Formula; Case; Functional; Remark; Result
loss of one H atom from adsorbed CH2C(O)CHCHCHC to the Pt(111) surface, leaving CH2C(O)CCHCHC* and H*; -; rev-vdW-DF2; not checked against measurements; reaction energy (each species adsorbed separately) 0.13 eV
amorphous Si2N2O surface with 1.7 NH2/nm², 3.4 OH/nm² and 3.4 NH/nm²; etch step (*N)(*O)2SiF + HF(g) + H2O(g) → (*N)(*O)SiF2 + *OH + H2O(g) (HF breaking the Si-O back bond, with H2O as the proton's relay), at the Si that starts bonded to F at 1.59, O at 1.62, O at 1.62 and N at 1.70 Å, whose 1.62 Å bond breaks, 1.18 nm² cell; rev-vdW-DF2//r²SCAN+rVV10; "not checked against measurements; its edge-sharing tetrahedra may be unusually reactive; one patch of a glass that a learned potential made; one site of one small amorphous model; the surface is metastable, as it has a lower form"; "reaction energy (from the separated reactants to the separated products) -0.06 eV; reaction energy (from the separated reactants to the adsorbed products, before desorption) -0.64 eV"
vitreous La2Hf2O7; reaction La-O + NH3 → La-NH2 + H-O of one molecule with one La-O bond, lowest found in a search over such bonds; rev-vdW-DF2 on r²SCAN+rVV10 geometries; "the same calculation in r2SCAN+rVV10 missed its lab check on reaction energies; a learned potential made the glass; the search is unsure in glasses with a metal; the energy may include a settling of the glass"; reaction energy (from the free gas and the empty glass, negative if favourable) 0.09 eV
Al–F bond scission on Al-terminated Ni2Al3(10-11) (*Al(N(CH3)2)F2 → *Al(N(CH3)2)F + *F); -; rev-vdW-DF2; this method puts whole depositions too far uphill; reaction energy (each species adsorbed separately) 0.36 eV
reaction AlH2(acac)* → AlH(acac)* + H* on Al/Cu-terminated η2-CuAl(001) (axes b < c < a); acac: acetylacetonate; r²SCAN+rVV10//rev-vdW-DF2; this method puts whole depositions too far uphill; reaction energy (each species adsorbed separately) 0.12 eV
Al(CH3CH(CH2)CH3)2(Me-amd)* → Al(CH3CH(CH2)CH3)(Me-amd)* + CH3CH(CH2)CH3* on the Al/Ru-terminated RuAl(110) surface; Me-amd: N,N'-dimethylacetamidinate; optB88-vdW//rev-vdW-DF2; this method puts whole depositions too far uphill; reaction energy (each species adsorbed separately) -0.36 eV
vitreous SrTiO3; reaction Sr-O + HCl → Sr-Cl + H-O of one molecule with one Sr-O bond, at one 2.59 Å bond picked as typical, with the attacked Sr bonded to 7 O, and the leaving O to 1 Ti and 3 Sr at angles of 89°, 97° and 110° to the bond; rev-vdW-DF2 on r²SCAN+rVV10 geometries; "the same calculation in r2SCAN+rVV10 missed its lab check on reaction energies; a learned potential made the glass; other bonds change too; the search is unsure in glasses with a metal; the molecule falls apart with no barrier; includes a lasting rearrangement of the glass"; reaction energy (from the free gas and the empty glass, negative if favourable) -0.12 eV
dissociation of adsorbed SiCl2F2 into adsorbed SiCl2F and adsorbed F on the Si-terminated (021) surface of ZrSi2 (c < a < b setting); -; RPBE//rev-vdW-DF2; not checked against measurements; reaction energy (each species adsorbed separately) -0.50 eV
HCOOH* → COOH* + H* on Mo(110) precovered with 3.6 PF3/nm²; 1.12 nm² cell; optB88-vdW//rev-vdW-DF2; not checked against measurements; reaction energy (each species adsorbed separately) -0.38 eV
Ge(100)-2×1 with the dangling bond of every dimer atom saturated by one H; etch step (*Ge)2(*GeH)GeH + F2(g) → (*Ge)2(*GeH)GeF + HF(g) (F2 replacing H), 1.28 nm² cell; HSE06-D3(BJ)//r²SCAN+rVV10 with a CCSD(T) cluster correction; "not checked against measurements; the molecule's second half may instead land elsewhere or escape"; "reaction energy (from the separated reactants to the adsorbed products, before desorption) -6.20 eV; desorption energy of the gaseous product 0.16 eV"
SiH3Cl* → SiH2Cl* + H* step on Si-terminated t-MoSi2(112) at a C6H6 precoverage of 1.8 nm⁻²; 1.65 nm² cell; RPBE//rev-vdW-DF2; "not checked against measurements; an adsorbed state may be short-lived"; reaction energy (each species adsorbed separately) -0.66 eV
reaction Ta(CH3C(CH2)(CH3)N)* → Ta* + CH3C(CH2)(CH3)N* on Si-terminated TaSi2(10-12) precovered with 15.7 Si per nm²; 1.53 nm² cell; rev-vdW-DF2; "this method puts whole depositions too far uphill; the surface itself rearranges; the layer rearranges into a lower form than its reference; an adsorbed state may be short-lived; the layer has a lower arrangement that the search missed; the layer is metastable"; reaction energy (each species adsorbed separately) 0.29 eV
elementary step NH3* → NH2* + H* at the Si/Ti-terminated (0001) surface of Ti5Si3; -; optB88-vdW//rev-vdW-DF2; "not checked against measurements; the program warned about an electronic state"; reaction energy (each species adsorbed separately) -1.64 eV
decomposition of surface-bound SiH3CH3 to surface-bound SiH2CH3 and H on Si-terminated PtSi(011) (b < a < c) bearing an Si precoverage of 15.8 per nm²; 1.58 nm² cell; RPBE//rev-vdW-DF2; "not checked against measurements; the surface itself rearranges; the layer rearranges into a lower form than its reference; an adsorbed state may be short-lived; the search may have missed a lower arrangement of the layer"; reaction energy (each species adsorbed separately) -1.07 eV
α-cristobalite SiO2(101) with 4.9 single silanols per nm²; "reaction O-Ti(C5Me5)(OMe)2* + O3 → O-Ti(OMe)2(C5Me5O3)* (oxidant's insertion; following O-H* + Ti(C5Me5)(OMe)3 → O-Ti(C5Me5)(OMe)2* + MeOH; the grafted Ti is bonded to one O of the surface), 1.63 nm² cell"; HSE06-D3(BJ)//r²SCAN+rVV10; not checked against measurements; reaction energy (from the separated reactants to the product) -0.88 eV
β-Si3N4(0001) surface with 6.0 NH2/nm² and 6.0 NH/nm²; "reaction N-H* + N-B(NH2)2* → (N)2B(NH2)* + NH3 (condensation; following N-H* + BCl3 → N-BCl2* + HCl and then N-BCl2* + NH3 → N-BCl(NH2)* + HCl and then N-BCl(NH2)* + NH3 → N-B(NH2)2* + HCl; the grafted B is bonded to one NH of the surface), 1.50 nm² cell"; HSE06-D3(BJ)//r²SCAN+rVV10 with a CCSD(T) cluster correction; not checked against measurements; "reaction energy (to the separated products) 0.99 eV; reaction energy (to the adsorbed products, before desorption) 1.09 eV"